First-principles data

Within rev-vdW-DF2, the loss of one O atom from adsorbed N₂O to the Ir(111) surface, leaving N₂* and O*, at a CH₂CHCH₂ precoverage of 2.9 per nm² (1.03 nm² cell) is found to have a stretched N-O bond length in the TS geometry (bond breaking) of 1.53 angstrom, a TS imaginary mode frequency with a frozen slab (absolute value) of 380 1/cm, a transition-state net Bader charge of the adsorbate of -0.88 e and a ZPVE correction to the forward barrier height of -0.03 eV.